DFT results

At the optB88-vdW//rev-vdW-DF2 level, the reaction 1/2 [CoCl2]2(g) + 5/4 Si2H6(g) → CoSi2(s) + 1/2 SiCl4(g) + 15/4 H2(g) (remark: this method missed its lab check, putting depositions too far uphill) shows a ΔE_el for the reaction of -3.80 eV, a ΔG_rxn (200 °C, each gas at 1 bar) of -4.81 eV, a ΔG_rxn (300 °C, each gas at 1 bar) of -4.99 eV and a ΔG_rxn (400 °C, each gas at 1 bar) of -5.17 eV.
At the r²SCAN+rVV10 level, the band of the antisymmetric C-H stretch of CH3 bonded to N (the 2nd highest in wavenumber of 3 such; 8 modes per cell) at the reacting site after the step Hf(NMe2)4 → Hf(NMe2)3* + NMe2* on clean Ir(111) (1.0 nm² surface cell) (remark: such values missed their lab check in r2SCAN+rVV10; the product may have lower forms) shows an intensity-weighted average harmonic wavenumber of 3009 cm⁻¹, a band position with Morse anharmonic correction of 2873 cm⁻¹ and a ν̃_harm with H replaced by ²H of 2229 cm⁻¹.
According to HISS, O interstitial in amorphous In-Ga-Zn-O (In:Ga:Zn = 1:3:2) (remark: a learned potential made the glass; not checked against measurements; it may sooner change its charge at some sites; a lower hop is often missed) has a standard deviation over sites of the lowest single-hop barrier (charge -2, the spare oxide ion moves on) of 0.47 eV.
According to HSE06 on r²SCAN+rVV10 geometries, AlN in the flat-layer P6_3/mmc-type hexagonal structure (planarity imposed), with Ca on 8.33% and Zr on 8.33% of cation sites (in-plane cell vectors of the wurtzite phase's (0001) plane scaled by -2% biaxial strain, one special quasi-random Al40Ca4Zr4N48 cell) (remark: not checked against measurements) has a valence band maximum relative to that of the wurtzite film, aligned at the anions of 0.76 eV and a lowest unoccupied eigenvalue with the wurtzite film's set to zero (anion alignment) of 0.22 eV.
At the rev-vdW-DF2 level, Cu(P(CH3)3)(acac) adsorbed on Al-terminated θ-CuAl2(001) precovered with 5.5 C2H5 per nm² (1.83 nm² cell, acac: acetylacetonate) (remark: the surface itself rearranges; an adsorbed state may be short-lived; it may split as it lands) shows a maximum C-C bond length within the adsorbate of 1.51 angstrom, a d_max(Cu-O) within the adsorbate of 2.01 angstrom, a C–O bond length in the adsorbate of 1.28 angstrom, a Cu–P bond length in the adsorbate of 2.12 angstrom and a d_max(C-P) within the adsorbate of 1.84 angstrom.
According to HSE06 (partly with r²SCAN force constants) + T-matrix, La on the C site in 4H-silicon carbide (4H, La substituting for C(h) in an off-center geometry, charge +2, 1 unpaired electron) (remark: not checked against measurements; the defect's scattering is probably a little low; a charged defect's resonance can depend on the cell's size; leaves out scattering by the defect's spin or reorientation; from a small supercell, whose images affect the defect strongly) has a frequency of the lowest phonon-scattering resonance, sharp or broad, determined from scattering phase shifts of 3.2 THz.
At the r²SCAN+rVV10 level, CH4 adsorbed on bare tetragonal SrTiO3(001), TiO2-ended (coverage 0.83 per nm², intact) (remark: the real surface's reconstruction is left out) shows a closest bonding distance of adsorbate C to surface Ti of 2.84 angstrom and a maximum change in C–H bond length upon adsorption of 0.006 angstrom.
At the r2SCAN level, W on Ga's site with added H near the interface of amorphous Al2O3 on β-Ga2O3(-201) (β-Ga2O3, d = 0.3 Å from interface 1) (remark: one site in one model; not checked against measurements) shows a binding energy (positive if bound) relative to interstitial H 4.3 Å into the β-Ga2O3 (Fermi level at the CBM of β-Ga2O3) of 0.81 eV.